Simulation summary

Q: What does PET-OMat-S (machine-learned potential) give for Sc4AgGa2In in R-3m?
A: The elastic stiffness constant C44 is 26.12 GPa, the Poisson's ratio (Voigt–Reuss–Hill average) is 0.330, the speed of sound (longitudinal, polycrystalline) is 4.495 km s⁻¹, the polycrystalline transverse sound velocity is 2.267 km s⁻¹ and the Debye temperature from elastic constants is 277.2 K.

Q: What does PET-MAD-S 1.6 (machine-learned potential) give for BeCu2PbTe4 in I-4?
A: The elastic stiffness constant C44 is 23.77 GPa, the Poisson's ratio (Voigt–Reuss–Hill average) is 0.332, the speed of sound (longitudinal, polycrystalline) is 3.324 km s⁻¹, the polycrystalline transverse sound velocity is 1.668 km s⁻¹ and the Debye temperature from elastic constants is 183.2 K.